Calculated properties

Within a mean-field microkinetic model on rev-vdW-DF2 (worse than guessing on published processes), thermal ALD of Ir on Ir(100) from IrCp(CO)2, then N2H4 (doses: 10 Pa for 2 s then 100 Pa for 10 s, with 5 s purges) (remark: this model missed its lab check; the precursor already loosens a ligand as it lands; the model has no sink for the precursor's carbon, so any that stays limits growth; no growth of Ir, with solid C favoured; that may be false, as this functional puts deposition too far uphill) is found to have a net number of Ir atoms deposited per unit area per cycle at 100 °C of 0.00 atoms/nm² and a net number of Ir atoms deposited per unit area per cycle at 200 °C of 0.0069 atoms/nm².